bare monoclinic HfO2(001), Ti atom (in Cl3Ti; bonded to 3 Cl, and to 2 O of the surface) of reacted TiCl4 (split into Cl3Ti (on Hf and O) and Cl (on Hf)), coverage 0.95 per nm² / r²SCAN on r²SCAN+rVV10 geometries (remark: the surface is metastable, as it has a lower form; other products may be lower; less sure, as electrons probably drifted into a level that the hole pulls down) / Bader charge on Ti in the core-hole state, including the charge of the hole 1.85 e / adsorbate Bader electron gain in the core-hole state (overstates charge transfer) 0.66
gas-phase dissociative electron attachment e⁻ + C2H3F → CH2=CF + H⁻, parent molecule: fluoroethylene / B2GP-PLYP-D3(BJ)//ωB97X-D3(BJ) (remark: not checked against measurements) / thermochemical reaction threshold ΔE(0 K) 4.22 eV